Calculated properties

Crystal; System; Functional; Remark; Result
thermal ALD of NiSi on Ni/Si-terminated NiSi(111) from Ni(iPr-amd)2, then Si3H8; doses: 10 Pa for 2 s then 100 Pa for 10 s, with 5 s purges, iPr-amd: N,N'-diisopropylacetamidinate; a mean-field microkinetic model on rev-vdW-DF2 (worse than guessing on published processes); "this model missed its lab check; growth from the precursor alone may be false; the precursor already loosens a ligand as it lands; the model has no sink for the precursor's carbon, so any that stays limits growth; no growth of NiSi, with solid SiC favoured; that may be false, as this functional puts deposition too far uphill; not yet steady"; "net Ni growth per cycle (100 °C) 0.0060 atoms/nm²; net Si growth per cycle (100 °C) 0.012 atoms/nm²"
thermal ALD of NiSi2 on Si-terminated NiSi2(111) from Ni(tmeda)Cl2, then SiH2Cl2; doses: 10 Pa for 2 s then 100 Pa for 10 s, with 5 s purges, tmeda: tetramethylethylenediamine; a mean-field microkinetic model on rev-vdW-DF2 (worse than guessing on published processes); "this model missed its lab check; growth from the precursor alone may be false; the model has no sink for the precursor's carbon, so any that stays limits growth; some by-products' volatility is assumed; saturation is unsure, as dense layers rebuild the surface; no growth of NiSi2; that may be false, as this functional puts deposition too far uphill; not yet steady"; "net Ni growth per cycle (100 °C) 0.00 atoms/nm²; net Si growth per cycle (100 °C) 0.00 atoms/nm²"
thermal ALD of Ni2Si on Ni-terminated δ-Ni2Si(100) (axes b < a < c) from NiCl2, then SiH2I2; doses: 10 Pa for 2 s then 100 Pa for 10 s, with 5 s purges; a mean-field microkinetic model on rev-vdW-DF2 (worse than guessing on published processes); "this model missed its lab check; growth from the precursor alone may be false; some by-products' volatility is assumed; saturation is unsure, as dense layers rebuild the surface; by-products leave only because the model's crowding weakens their binding; unlimited, CVD-like growth from an endless supply of gas, off the film's composition; the amount may depend on the film's assumed reach"; "net Ni growth per cycle (400 °C) 62 atoms/nm²; net Si growth per cycle (400 °C) 120 atoms/nm²"